According to GW (G0W0 from PBE), In3BP3Sb in Amm2, no. 38 has a computed direct band gap of 0.723 eV.

According to evGW0@r²SCAN, Ga3Al2BN6 in P3m1, no. 156 has a computed direct band gap of 4.342 eV.

At the LAK level, SnGe2SiO8 in C2/m, no. 12 shows a computed direct band gap of 3.003 eV.

At the DFT (LDA) level, ordered Sn0.125Si0.875 in Amm2, no. 38 (remark: doubtful: the gap is so narrow that the bands may be crossed or inverted) shows a computed direct band gap of 0.262 eV.

According to HSE06+D3, PbBrI in R-3m, no. 166 (-1% (0001) biaxial strain) has a computed direct band gap of 2.945 eV, an elastic strain energy of 0.756 meV per atom and an average in-plane stress (σxx + σyy)/2 (tensile > 0) of -0.296 GPa.

According to optPBE-vdW, Na2Li4PSb in Pmm2, no. 25 has a computed direct band gap of 0.645 eV.

At the hybrid DFT (HSE06) level, AgCd2InS4 in I-42m, no. 121 shows a computed direct band gap of 1.765 eV.

According to DD-r²SCANH, BS in R3m, no. 160 has a computed direct band gap of 4.566 eV.